With ωB97M-V//PBE0-D3(BJ), we obtain for the gas-phase reaction AuCl(thf) → AuCl + THF (thf: tetrahydrofuran) (remark: this method missed its lab check) a bond dissociation enthalpy at 298 K of 131.3 kJ/mol, a Gibbs energy of reaction at 298 K and 1 bar of 86 kJ/mol, a Gibbs energy of reaction at 500 K and 1 bar of 54 kJ/mol and a Gibbs energy of reaction at 700 K and 1 bar of 23 kJ/mol.

With r2SCAN molecular dynamics, we obtain for one impact of a neutral 25 eV He atom on pristine W(100) (normally incident, aimed 1.27 Å from a top-layer W atom and 1.01 Å from one 1.5 Å deep, substrate temperature 0 K, depths relative to the highest substrate atom, negative above it) (remark: one trajectory, not a mean) a kinetic energy of the slab (at 73.3 fs) of 1.13 eV.

With HSE06+rVV10 on r2SCAN+rVV10 geometries, we obtain for one Sb atom on a free-standing trigonal-prismatic (1H) MoS2 monolayer with two adjacent S top-bottom pairs missing (initial adsorption site, periodic layer of 77 atoms per supercell) a highest filled level relative to the vacuum (on the atom's side) of -6.13 eV and a lowest empty level relative to the vacuum (on the atom's side) of -5.42 eV.

With rev-vdW-DF2, we obtain for the band of the rock of SiH3 bonded to Si (2 modes per cell) at the reacting site after the step SiH4(g) → SiH3* + H* (at the two atoms of one dimer (bare Si and bare Si)) on Si(001)-2×1 surface without adsorbates (computational cell 2.4 nm² in area) (remark: the product may have lower forms) a harmonic wavenumber (intensity-weighted mean) of 503 cm-1.

Calculations on the gas-phase dissociative electron attachment e⁻ + ZrMeF3 → ZrMeF2⁻ + F with ωB97M-V//ωB97X-D3(BJ) (remark: not checked against measurements) yield a thermochemical threshold energy at 0 K of 6.06 eV.

Calculations on the reaction Cu* + 2 Cl* + 2 HCOOH(g) → Cu vacancy + Cu(HCOO)2(g) + 2 HCl(g) at a top Cu atom (originally bonded to 4 Cl) on (001)-oriented CuCl2 surface (periodic surface cell, 1.67 nm² in area) with RPBE//r2SCAN+rVV10 (remark: r2SCAN+rVV10 missed its lab check on which materials etch; a lower magnetic state may exist; its electronic state is in doubt) yield an overall reaction energy per atom removed of 1.84 eV.

With optB88-vdW//rev-vdW-DF2, we obtain for SiF3CH3* → CH3* + SiF3* on Ni-terminated δ-Ni2Si(100) (b < a < c) (remark: not checked against measurements) a reaction energy (each species adsorbed separately) of -0.10 eV.

With DFT (PBEsol), we obtain for monoclinic P21/c HfO2 co-doped with Al (3.12%) and Ta (3.12%) on the cation sublattice (unstressed, disorder represented by a single Hf30AlTaO64 quasirandom cell) (remark: not checked against measurements) a mean optical permittivity of 4.96.

Calculations on the second transition state in the aqueous cleavage of the Si-O bond of SiF3-OSi(OH)3 (a cluster model of SiO2) by H2SO4 (3 further explicit waters, etchant at 1 mol/L, its parts already together, associative path; at this point: Si-O forms) with ωB97M-V/SMD//B3LYP-D4 yield a Si-O Wiberg bond order (bond to the leaving group) of 0.64, an intrinsic atomic orbital charge on the central Si of 2.02 e, an intrinsic atomic orbital charge on the leaving O of -1.02 e and a Si-O Wiberg bond order (forming bond) of 0.11.

Calculations on Mo(NH2)(HI)I3 on Mo/N-terminated β-Mo2N(001) with RPBE//rev-vdW-DF2 (remark: the same calculation in rev-vdW-DF2 missed its lab check; the program warned about an electronic state; some starts fell apart, so it may be short-lived) yield a formation energy (against Mo(s), HI(g), NH3(g) and H2(g)) of -4.25 eV.

Calculations on a slab model of the tetragonal ZrO2 (101) surface (P42/nmc, free-standing, 5 cation layers) (4 adsorbed HF per face per 45 Å² surface unit cell, indices based on a 3.6 × 3.6 × 5.2 Å unit cell) with r2SCAN+rVV10 (remark: not checked against measurements) yield a spacing between cation layers 1 and 2 (counted from the surface, mean of both faces) of 2.969 Å and a spacing between cation layers 2 and 3 (counted from the surface, mean of both faces) of 2.970 Å.

With PBE0-D3(BJ)//ωB97X-D3(BJ), we obtain for the splitting of a free HfOBr2 molecule into neutral HfBr2 and O fragments (remark: not checked against measurements) a bond dissociation energy at 0 K of 7.23 eV.